First-principles data

Compound; Method; Electron barrier from the first layer into the second [eV]; Hole barrier from the first layer into the second [eV]; Computed first layer's gap [eV]; Computed second layer's gap [eV]
In0.0625Ga0.9375As0.625Sb0.375/AlGaAs (Al fraction 0.9375) heterostructure, pseudomorphic on GaAs(001); HSE06+SOC; 0.0560; 1.14; 0.772; 1.97
In0.625Al0.1875Ga0.1875As/AlAsSb (Sb fraction 0.375) heterostructure, pseudomorphic on InP(001); HSE06+SOC; 0.679; -0.0131; 0.856; 1.52